When the (110) surface of BeTe in F-43m (13.9 Å film) is calculated with GGA-PBEsol, the surface energy σ is 0.53 J m⁻².
We ran r²SCAN on a (110)-oriented surface of tetragonal HfSiO4 in #141 (4.7 Å film) (remark: doubtful: it includes the strain energy of another functional's geometry) and found that its surface energy σ is 1.55 J m⁻².
We ran rigid-ion Morse (force field) on a (110)-oriented surface of B1 CaO (3.4 Å film) and found that its surface energy σ is 1.41 J m⁻². As measured, CaO (Fm-3m) has a mean surface energy of 1.31 J/m² (298 K, surface enthalpy).
When the (100) surface of Cu2TlTe2 in I4/mmm (3.9 Å film) is calculated with GGA-PBEsol, the surface energy σ is 0.32 J m⁻².
We ran GGA-PBE on the (11-20) surface of MgZnO2 in P3m1 (8.2 Å film) (remark: doubtful: it includes the strain energy of another functional's geometry) and found that its surface energy σ is 1.34 J m⁻².
When the (100) surface of Ga2Al3As5 in Imm2 (6.1 Å film) is calculated with LDA (remark: doubtful: it includes the strain energy of another functional's geometry), the surface energy σ is 0.90 J m⁻².
We ran GGA-PBE on a (0001)-oriented surface of hexagonal TaGe2 in #180 (9.0 Å film) (remark: doubtful: it includes the strain energy of another functional's geometry) and found that its surface energy σ is 1.71 J m⁻².
When the (010) surface of ZrTiSi4 in Amm2 (3.6 Å film) is calculated with GGA-PBE (remark: doubtful: it includes the strain energy of another functional's geometry), the surface energy σ is 2.03 J m⁻².
We ran GGA-PBEsol on a (11-20)-oriented surface of hexagonal MnCo in #187 (4.9 Å film) (remark: doubtful) and found that its surface energy σ is 3.32 J m⁻².
When a (100)-oriented surface of tetragonal SrCdSi3 in #107 (4.6 Å film) is calculated with revPBE+D3(BJ) (remark: doubtful: it includes the strain energy of another functional's geometry), the surface energy σ is 0.91 J m⁻².
We ran GGA-PBE on a (11-20)-oriented surface of β-NaS in #194 (8.9 Å film) (remark: doubtful: it includes the strain energy of another functional's geometry) and found that its surface energy σ is 0.43 J m⁻².
We ran WC on a (110)-oriented surface of orthorhombic TiVSi4 in #22 (4.0 Å film) (remark: doubtful: it includes the strain energy of another functional's geometry) and found that its surface energy σ is 2.12 J m⁻².